Calculated properties

Ru-on-Ru(10-11) thermal ALD (precursor: Ru(ethylbenzene)(1,3-butadiene), reactant: CH3OH), doses: 10 Pa for 2 s then 100 Pa for 10 s, with 5 s purges, PhEt: ethylbenzene by a mean-field microkinetic model on optB88-vdW//rev-vdW-DF2 (worse than guessing on published processes) (remark: this model missed its lab check; the precursor already loosens a ligand as it lands; the model has no sink for the precursor's carbon, so any that stays limits growth; no growth of Ru, with solid C favoured; that may be false, as this functional puts deposition too far uphill) → net growth per cycle (GPC) of Ru at 100 °C 0.00 atoms/nm², net growth per cycle (GPC) of Ru at 200 °C 0.00 atoms/nm², net growth per cycle (GPC) of Ru at 300 °C 0.00 atoms/nm², net growth per cycle (GPC) of Ru at 400 °C 0.00 atoms/nm²
wurtzite AlN [P63mc], Li on Al's site next to interstitial H, charge 0, spin 1/2, about Cs symmetry by HSE06 → sum of Al atomic spin populations 0.00 electrons, sum of H atomic spin populations 0.00 electrons, sum of Li atomic spin populations 0.04 electrons, sum of N atomic spin populations 0.96 electrons
bilayer of GaSe-type Ga2SSe (Se-Ga-Ga-S from the bottom) on ZrS2 in AbC CaaC stacking, stacking listed bottom to top, anions in uppercase, layers strained to a common in-plane lattice constant by HSE06-D3(BJ) on r2SCAN+rVV10 geometries (remark: not checked against measurements) → change in electrostatic potential from the bottom vacuum to the top vacuum -126.1 mV
amorphous In-Ga-Zn-O (In:Ga:Zn = 4:1:1), O atom (of a hydroxyl; neighbours Ga at 2.12 Å (which has 5 O), In at 2.19 Å (6 O), In at 2.29 Å (6 O); H at 0.986 Å; 0.99 Å from the defect) at interstitial H (charge +1; as a hydroxyl; nearest metals Ga at 2.7 Å, Ga at 2.7 Å, In at 2.8 Å, In at 2.8 Å and In at 3.0 Å) by r2SCAN with half a core hole (remark: such values missed their lab check; a learned potential made the glass) → O K-edge onset energy relative to that of the same atom in the defect-free cell 1.52 eV, ΔE_centroid (O K-edge XAS, relative to the same atom without the defect) 1.57 eV
free-standing (001) slab of monoclinic (P21/c) Hf0.5Zr0.5O2 with 6 cation layers, 2×1 cell with Hf and Zr in alternating planes, unpassivated surfaces, 1 Mg replacing Hf and 1 O vacancy per 53-Å² cell, dopants in the outer cation layer at the side with the lower vacuum level before doping by one-shot HSE06 on r2SCAN+rVV10 orbitals and geometries (remark: not checked against measurements; the k-mesh can miss a band edge) → ionisation energy at the face with the higher vacuum level before doping 8.75 eV, ionisation energy at the face with the lower vacuum level before doping 7.69 eV, electron affinity at the face with the higher pre-doping vacuum level 3.26 eV, electron affinity of the surface that had the lower vacuum level before doping 2.20 eV, theoretical bandgap energy (counting any surface states) 5.49 eV
bare α-Al2O3(0001), W atom (in Cl2OW; bonded to O and 2 Cl, and to 2 O of the surface) of reacted WOCl4 (split into Cl2OW (on Al and O) and 2 × Cl (on Al)), coverage 0.73 per nm² by HSE06 ΔSCF on r2SCAN+rVV10 geometries (remark: its lab check passed, but had no case like this; its calibration, in a metal, may not carry over; other products may be lower; less sure, as electrons probably drifted into a level that the hole pulls down; less sure for a transition metal in a compound) → W 4f7/2 binding energy (referenced to the vacuum level of the adsorbate-free surface, calibrated to one measured line) 41.12 eV
reaction Ru(acac)3* → Ru(CH3C(O)CC(CH3)O)(acac)2* + H* on Al-terminated RuAl(100) precovered with 1.9 CH3CH(CH2)CH3 per nm², 1.61 nm² cell, acac: acetylacetonate by harmonic transition-state theory on r2SCAN+rVV10//rev-vdW-DF2 (remark: the same calculation in rev-vdW-DF2 missed its lab check on clean surfaces' barriers; any barrier to entering the layer is left out; may be too fast, as any rise to the separated fragments isn't counted) → log10 of the reactive sticking coefficient at 300 °C, neglecting site blocking by the layer 0.0
amorphous InGaZnO4 (cooled at 3 K/ps), Ga atom (neighbours O at 1.80, 1.84 and 1.91 Å; H at 1.59 Å; nearest metal Ga at 3.02 Å; 1.59 Å from the defect) at an O vacancy with one H 3.4 Å away (charge -1; as H on metal; the missing O was bonded to 2 Ga and 2 Zn; the metals nearest to the vacant site are Zn at 1.3 Å, Zn at 1.6 Å, Ga at 2.3 Å, In at 2.8 Å and Ga at 3.2 Å) by r²SCAN (remark: not checked against measurements; a learned potential made the glass; it may ionize in a larger cell; metals trap two of the electrons, and in HSE06 such forms are almost never as stable as charge +1; without the cell's charged background, about 0.2 eV higher per unit of positive charge; with the core hole its sign may differ) → initial-state gallium 1s core-electron binding energy minus its mean value in the film without defects -0.09 eV, Ga 1s binding energy shift in the initial-state approximation, relative to the same atom without the defect -0.12 eV